hexagonal CdTe (#186), +1.5% uniaxial strain along [1-100], other dimensions held
functional: GGA-PBEsol
strain energy: 1.265 meV atom⁻¹
uniaxial tensile stress (negative in compression): 0.914 GPa

Au3PdSn4 (#10), -1% uniaxial strain along [100]
functional: PET-OMat-S (machine-learned potential)
strain energy: 0.682 meV atom⁻¹
uniaxial tensile stress (negative in compression): -0.969 GPa

CdZnSSe (#156), +1% biaxial strain in the (0001) plane
functional: PET-OMat-S (machine-learned potential)
strain energy: 1.421 meV atom⁻¹
direction-averaged in-plane stress σip (positive for tension): 0.904 GPa

Bi2Se3O10 (C2/c), -1.2% biaxial strain in the (001) plane
functional: GGA-PBE
strain energy: 1.131 meV atom⁻¹
direction-averaged in-plane stress σip (positive for tension): -0.639 GPa